Crystal; Space group; Functional; States at Fermi level with spin-orbit coupling [per eV per atom]
orthorhombic Y3SnTe2; Immm; r²SCAN+rVV10; 0.31
monoclinic RbTl2NpCl8; P2/m; r²SCAN+rVV10; 0.18